Within PBEsol, In3GaAsSb3 (R3m, no. 160) is found to have a bulk modulus of 47 GPa.
Within HSE06+D3(BJ), HfZr2S3Se3 (P3m1, no. 156) is found to have a bulk modulus of 45 GPa.
ordered MoTe0.5Se1.5 (C2/m, no. 12) was studied in MACE-MPA-0+D3(BJ) (machine-learned potential), where its bulk modulus equals 55 GPa.
Within PBEsol, AlIn2GaS2Se4 (P1, no. 1) is found to have a bulk modulus of 27 GPa.
Within PET-OMat-S (machine-learned potential), Sr3CaAg6In2 (Pm, no. 6) is found to have a bulk modulus of 39 GPa.
Ta2W2S7Se (P3m1, no. 156) was studied in rVV10, where its bulk modulus equals 50 GPa.
Within PET-OMat-S (machine-learned potential), NiGa2Al6 (P-62m) is found to have a bulk modulus of 76 GPa.
NbNiSi (P4/nmm) was studied in MACE-MPA-0 (machine-learned potential), where its bulk modulus equals 208 GPa.
ordered LaCl1.5I1.5 (P-6, no. 174) was studied in PET-MAD-S 1.6 (machine-learned potential), where its bulk modulus equals 31 GPa.
ordered Ta0.2Nb0.8 (I4/m, no. 87) was studied in PBEsol, where its bulk modulus equals 187 GPa.
Within PBEsol, CaAl2Te4 (I422, no. 97) is found to have a bulk modulus of 31 GPa.
HfSnO4 (Pmn2_1, no. 31) was studied in PET-OMAD-S (machine-learned potential), where its bulk modulus equals 191 GPa.
Within PBEsol, Sc2RuMg2 (I4/mmm, no. 139) is found to have a bulk modulus of 64 GPa.
Mg2PbGeP4 (I-4, no. 82) was studied in MACE-MPA-0 (machine-learned potential), where its bulk modulus equals 64 GPa.
HfWSi (Pnma, no. 62) was studied in r²SCAN, where its bulk modulus equals 213 GPa.
Within HSE06, InTiZnGa (Pmmm, no. 47) is found to have a bulk modulus of 101 GPa.